Simulation summary

Formula & Space group & Case & Method & Remark & Result \\
\hline
YRhSn & P-62m & r2SCAN structure & PBEsol & - & areal ballistic conductance for transport normal to the (0001) plane 0.517 ×10¹⁵ S/m²; areal ballistic conductance for transport normal to the (101̄0) plane 0.301 ×10¹⁵ S/m²; areal ballistic conductance for transport normal to the (112̄0) plane 0.307 ×10¹⁵ S/m²; areal ballistic conductance for transport normal to the (101̄1) plane 0.473 ×10¹⁵ S/m² \\
Li₂AuBi & F4̄3m & r2SCAN structure & PBEsol & the lattice has imaginary phonons at 295 K in one or more functionals & areal ballistic conductance for transport normal to the (001) plane 0.231 ×10¹⁵ S/m²; areal ballistic conductance for transport normal to the (110) plane 0.214 ×10¹⁵ S/m²; areal ballistic conductance for transport normal to the (111) plane 0.214 ×10¹⁵ S/m² \\
Cd3In & Pm-3m & r2SCAN structure & r2SCAN & the lattice has imaginary phonons at 295 K in one or more functionals & areal ballistic conductance for transport normal to the (001) plane 0.882 ×10¹⁵ S/m²; areal ballistic conductance for transport normal to the (110) plane 0.876 ×10¹⁵ S/m²; areal ballistic conductance for transport normal to the (111) plane 0.865 ×10¹⁵ S/m² \\
CaZn₂Al₂ & I4/mmm & - & TASK & not checked against measurements & areal ballistic conductance for transport normal to the (001) plane 0.559 ×10¹⁵ S/m²; areal ballistic conductance for transport normal to the (100) plane 0.625 ×10¹⁵ S/m²; areal ballistic conductance for transport normal to the (110) plane 0.624 ×10¹⁵ S/m²; areal ballistic conductance for transport normal to the (101) plane 0.648 ×10¹⁵ S/m²; areal ballistic conductance for transport normal to the (111) plane 0.633 ×10¹⁵ S/m²; mean ballistic G/A, averaged over all planes 0.627 ×10¹⁵ S/m² \\
Au₂Ga & Cmc2₁ & r2SCAN structure, axes a < c < b & HSE06 & - & areal ballistic conductance for transport normal to the (001) plane 0.267 ×10¹⁵ S/m²; areal ballistic conductance for transport normal to the (100) plane 0.319 ×10¹⁵ S/m²; areal ballistic conductance for transport normal to the (010) plane 0.292 ×10¹⁵ S/m²; areal ballistic conductance for transport normal to the (110) plane 0.317 ×10¹⁵ S/m²; areal ballistic conductance for transport normal to the (101) plane 0.308 ×10¹⁵ S/m²; areal ballistic conductance for transport normal to the (011) plane 0.274 ×10¹⁵ S/m² \\
NbPtSi & Pnma & r2SCAN structure, axes b < a < c & r2SCAN+SOC & - & areal ballistic conductance for transport normal to the (001) plane 0.379 ×10¹⁵ S/m²; areal ballistic conductance for transport normal to the (100) plane 0.288 ×10¹⁵ S/m²; areal ballistic conductance for transport normal to the (010) plane 0.349 ×10¹⁵ S/m²; areal ballistic conductance for transport normal to the (110) plane 0.328 ×10¹⁵ S/m²; areal ballistic conductance for transport normal to the (101) plane 0.336 ×10¹⁵ S/m²; areal ballistic conductance for transport normal to the (011) plane 0.343 ×10¹⁵ S/m² \\
NbNiP & Pnma & r2SCAN structure, axes b < a < c & r2SCAN+SOC & - & areal ballistic conductance for transport normal to the (001) plane 0.187 ×10¹⁵ S/m²; areal ballistic conductance for transport normal to the (100) plane 0.167 ×10¹⁵ S/m²; areal ballistic conductance for transport normal to the (010) plane 0.169 ×10¹⁵ S/m²; areal ballistic conductance for transport normal to the (110) plane 0.173 ×10¹⁵ S/m²; areal ballistic conductance for transport normal to the (101) plane 0.185 ×10¹⁵ S/m²; areal ballistic conductance for transport normal to the (011) plane 0.175 ×10¹⁵ S/m² \\
anyuiite (AuPb₂) & - & r2SCAN structure & r2SCAN & - & areal ballistic conductance for transport normal to the (001) plane 0.466 ×10¹⁵ S/m²; areal ballistic conductance for transport normal to the (100) plane 0.502 ×10¹⁵ S/m²; areal ballistic conductance for transport normal to the (110) plane 0.523 ×10¹⁵ S/m²; areal ballistic conductance for transport normal to the (101) plane 0.479 ×10¹⁵ S/m²; areal ballistic conductance for transport normal to the (111) plane 0.497 ×10¹⁵ S/m² \\
Nb₃Si & I4̄ & r2SCAN structure & HSE06 & - & areal ballistic conductance for transport normal to the (001) plane 0.137 ×10¹⁵ S/m²; areal ballistic conductance for transport normal to the (100) plane 0.207 ×10¹⁵ S/m²; areal ballistic conductance for transport normal to the (110) plane 0.205 ×10¹⁵ S/m²; areal ballistic conductance for transport normal to the (101) plane 0.156 ×10¹⁵ S/m²; areal ballistic conductance for transport normal to the (111) plane 0.167 ×10¹⁵ S/m² \\
Pt₂Al & Pmma & r2SCAN structure, axes b < c < a & PBEsol & - & areal ballistic conductance for transport normal to the (111) plane 0.148 ×10¹⁵ S/m² \\
ZrOs & Pm3̄m & r2SCAN structure & r2SCAN+SOC & - & areal ballistic conductance for transport normal to the (001) plane 0.354 ×10¹⁵ S/m²; areal ballistic conductance for transport normal to the (110) plane 0.351 ×10¹⁵ S/m²; areal ballistic conductance for transport normal to the (111) plane 0.353 ×10¹⁵ S/m² \\
BaPd₂Sb₂ & P4/nmm & r2SCAN structure & r2SCAN+SOC & - & areal ballistic conductance for transport normal to the (001) plane 0.161 ×10¹⁵ S/m²; areal ballistic conductance for transport normal to the (100) plane 0.470 ×10¹⁵ S/m²; areal ballistic conductance for transport normal to the (110) plane 0.470 ×10¹⁵ S/m²; areal ballistic conductance for transport normal to the (101) plane 0.439 ×10¹⁵ S/m²; areal ballistic conductance for transport normal to the (111) plane 0.451 ×10¹⁵ S/m² \\
NbVP & Pnma & r2SCAN structure, axes b < a < c & r2SCAN+SOC & - & areal ballistic conductance for transport normal to the (001) plane 0.562 ×10¹⁵ S/m²; areal ballistic conductance for transport normal to the (100) plane 0.723 ×10¹⁵ S/m²; areal ballistic conductance for transport normal to the (010) plane 0.611 ×10¹⁵ S/m²; areal ballistic conductance for transport normal to the (110) plane 0.643 ×10¹⁵ S/m²; areal ballistic conductance for transport normal to the (101) plane 0.662 ×10¹⁵ S/m²; areal ballistic conductance for transport normal to the (011) plane 0.605 ×10¹⁵ S/m² \\
Ca₅Ag₃ & I4/mcm & r2SCAN structure & HSE06 & - & areal ballistic conductance for transport normal to the (001) plane 0.356 ×10¹⁵ S/m²; areal ballistic conductance for transport normal to the (100) plane 0.393 ×10¹⁵ S/m²; areal ballistic conductance for transport normal to the (110) plane 0.390 ×10¹⁵ S/m²; areal ballistic conductance for transport normal to the (101) plane 0.388 ×10¹⁵ S/m²; areal ballistic conductance for transport normal to the (111) plane 0.388 ×10¹⁵ S/m² \\
RbAu₅ & P6/mmm & r2SCAN structure & r2SCAN & - & areal ballistic conductance for transport normal to the (0001) plane 0.449 ×10¹⁵ S/m²; areal ballistic conductance for transport normal to the (101̄0) plane 0.339 ×10¹⁵ S/m²; areal ballistic conductance for transport normal to the (112̄0) plane 0.343 ×10¹⁵ S/m²; areal ballistic conductance for transport normal to the (101̄1) plane 0.434 ×10¹⁵ S/m² \\
Mg₂Cu & Fddd & with a the shortest axis and c the longest & r2SCAN+SOC & not checked against measurements & areal ballistic conductance for transport normal to the (001) plane 0.477 ×10¹⁵ S/m²; areal ballistic conductance for transport normal to the (100) plane 0.589 ×10¹⁵ S/m²; areal ballistic conductance for transport normal to the (010) plane 0.533 ×10¹⁵ S/m²; areal ballistic conductance for transport normal to the (110) plane 0.567 ×10¹⁵ S/m²; areal ballistic conductance for transport normal to the (101) plane 0.583 ×10¹⁵ S/m²; areal ballistic conductance for transport normal to the (011) plane 0.518 ×10¹⁵ S/m² \\
hcp Zn & P63/mmc & r2SCAN structure & PBEsol & - & areal ballistic conductance for transport normal to the (0001) plane 0.852 ×10¹⁵ S/m²; areal ballistic conductance for transport normal to the (101̄0) plane 0.735 ×10¹⁵ S/m²; areal ballistic conductance for transport normal to the (112̄0) plane 0.787 ×10¹⁵ S/m²; areal ballistic conductance for transport normal to the (101̄1) plane 0.792 ×10¹⁵ S/m² \\
BaPt₄Ge₁₂ & Im3̄ & r2SCAN structure & r2SCAN & - & areal ballistic conductance for transport normal to the (001) plane 0.382 ×10¹⁵ S/m²; areal ballistic conductance for transport normal to the (110) plane 0.386 ×10¹⁵ S/m²; areal ballistic conductance for transport normal to the (111) plane 0.388 ×10¹⁵ S/m² \\
h-zirconium ruthenium phosphide & P6̄2m & r2SCAN structure & r2SCAN+SOC & - & areal ballistic conductance for transport normal to the (0001) plane 0.709 ×10¹⁵ S/m²; areal ballistic conductance for transport normal to the (101̄0) plane 0.271 ×10¹⁵ S/m²; areal ballistic conductance for transport normal to the (112̄0) plane 0.269 ×10¹⁵ S/m²; areal ballistic conductance for transport normal to the (101̄1) plane 0.622 ×10¹⁵ S/m² \\
LaRh₃Si₂ & P6/mmm & - & HSE06 & not checked against measurements; the lattice has imaginary phonons at 295 K in one or more functionals & areal ballistic conductance for transport normal to the (0001) plane 0.636 ×10¹⁵ S/m²; areal ballistic conductance for transport normal to the (101̄0) plane 0.220 ×10¹⁵ S/m²; areal ballistic conductance for transport normal to the (112̄0) plane 0.220 ×10¹⁵ S/m²; areal ballistic conductance for transport normal to the (101̄1) plane 0.536 ×10¹⁵ S/m²; mean ballistic G/A, averaged over all planes 0.395 ×10¹⁵ S/m² \\
L12 NbZn₃ & Pm3̄m & - & TASK & not checked against measurements & areal ballistic conductance for transport normal to the (001) plane 0.492 ×10¹⁵ S/m²; areal ballistic conductance for transport normal to the (110) plane 0.505 ×10¹⁵ S/m²; areal ballistic conductance for transport normal to the (111) plane 0.479 ×10¹⁵ S/m²; mean ballistic G/A, averaged over all planes 0.500 ×10¹⁵ S/m² \\
ZrIrSn & P6̄2c & r2SCAN structure & r2SCAN+SOC & - & areal ballistic conductance for transport normal to the (0001) plane 0.244 ×10¹⁵ S/m²; areal ballistic conductance for transport normal to the (101̄0) plane 0.110 ×10¹⁵ S/m²; areal ballistic conductance for transport normal to the (112̄0) plane 0.112 ×10¹⁵ S/m²; areal ballistic conductance for transport normal to the (101̄1) plane 0.177 ×10¹⁵ S/m² \\
Al2NiSc & Cmcm & r2SCAN structure, axes a < c < b & PBEsol & - & areal ballistic conductance for transport normal to the (111) plane 0.522 ×10¹⁵ S/m² \\
Li2Ca2Ta3O10 & I4/mmm & r2SCAN structure & r2SCAN+SOC & - & areal ballistic conductance for transport normal to the (001) plane 0.0131 ×10¹⁵ S/m²; areal ballistic conductance for transport normal to the (100) plane 0.224 ×10¹⁵ S/m²; areal ballistic conductance for transport normal to the (110) plane 0.223 ×10¹⁵ S/m²; areal ballistic conductance for transport normal to the (101) plane 0.221 ×10¹⁵ S/m²; areal ballistic conductance for transport normal to the (111) plane 0.221 ×10¹⁵ S/m² \\
MgNiGe & Pnma & r2SCAN structure, axes b < a < c & r2SCAN & - & areal ballistic conductance for transport normal to the (111) plane 0.590 ×10¹⁵ S/m² \\
Pd₅CdP & P4/mmm & r2SCAN structure & HSE06 & - & areal ballistic conductance for transport normal to the (001) plane 0.478 ×10¹⁵ S/m²; areal ballistic conductance for transport normal to the (100) plane 0.399 ×10¹⁵ S/m²; areal ballistic conductance for transport normal to the (110) plane 0.434 ×10¹⁵ S/m²; areal ballistic conductance for transport normal to the (101) plane 0.450 ×10¹⁵ S/m²; areal ballistic conductance for transport normal to the (111) plane 0.456 ×10¹⁵ S/m² \\
V3CP & Cmcm & r2SCAN structure, axes a < c < b & PBEsol & - & areal ballistic conductance for transport normal to the (111) plane 0.709 ×10¹⁵ S/m² \\
Pd₂Al & Pnma & r2SCAN structure, axes b < a < c & HSE06 & - & areal ballistic conductance for transport normal to the (111) plane 0.590 ×10¹⁵ S/m² \\
HfRhSn & P6̄2m & r2SCAN structure & r2SCAN & - & areal ballistic conductance for transport normal to the (0001) plane 0.494 ×10¹⁵ S/m²; areal ballistic conductance for transport normal to the (101̄0) plane 0.0670 ×10¹⁵ S/m²; areal ballistic conductance for transport normal to the (112̄0) plane 0.0659 ×10¹⁵ S/m²; areal ballistic conductance for transport normal to the (101̄1) plane 0.430 ×10¹⁵ S/m² \\
Li₂BaSi & Pmmn & r2SCAN structure, axes a < c < b & r2SCAN+SOC & its Fermi surface is small, so slight doping could change this greatly & areal ballistic conductance for transport normal to the (001) plane 0.0263 ×10¹⁵ S/m²; areal ballistic conductance for transport normal to the (100) plane 0.0429 ×10¹⁵ S/m²; areal ballistic conductance for transport normal to the (010) plane 0.0251 ×10¹⁵ S/m²; areal ballistic conductance for transport normal to the (110) plane 0.0390 ×10¹⁵ S/m²; areal ballistic conductance for transport normal to the (101) plane 0.0398 ×10¹⁵ S/m²; areal ballistic conductance for transport normal to the (011) plane 0.0304 ×10¹⁵ S/m² \\
Zr₂CuSi₄ & Cmcm & r2SCAN structure, axes c < a < b & r2SCAN+SOC & - & areal ballistic conductance for transport normal to the (001) plane 0.353 ×10¹⁵ S/m²; areal ballistic conductance for transport normal to the (100) plane 0.397 ×10¹⁵ S/m²; areal ballistic conductance for transport normal to the (010) plane 0.168 ×10¹⁵ S/m²; areal ballistic conductance for transport normal to the (110) plane 0.396 ×10¹⁵ S/m²; areal ballistic conductance for transport normal to the (101) plane 0.334 ×10¹⁵ S/m²; areal ballistic conductance for transport normal to the (011) plane 0.353 ×10¹⁵ S/m² \\
PtSn₄ & Ccce & r2SCAN structure, axes c < a < b & LAK & - & areal ballistic conductance for transport normal to the (001) plane 0.255 ×10¹⁵ S/m²; areal ballistic conductance for transport normal to the (100) plane 0.238 ×10¹⁵ S/m²; areal ballistic conductance for transport normal to the (010) plane 0.263 ×10¹⁵ S/m²; areal ballistic conductance for transport normal to the (110) plane 0.251 ×10¹⁵ S/m²; areal ballistic conductance for transport normal to the (101) plane 0.252 ×10¹⁵ S/m²; areal ballistic conductance for transport normal to the (011) plane 0.275 ×10¹⁵ S/m² \\